First-principles data

Crystal	Space group	Case	Theory	Calculated VBM–CBM gap [eV]
magnesium iron hydride (Mg2FeH6)	Fm-3m, #225	-	PBE0	4.66
Fe1 Ru2 V3	P4/mmm, #123	pressurized to 12 GPa	PBEsol	0.00
O12 Sc6 W1	R-3, #148	pressurized to 3 GPa	optB88-vdW	3.17
Co3 Mn1 Pt2	C2/m, #12	-0.75% uniaxial strain parallel to [010]	HISS	0.00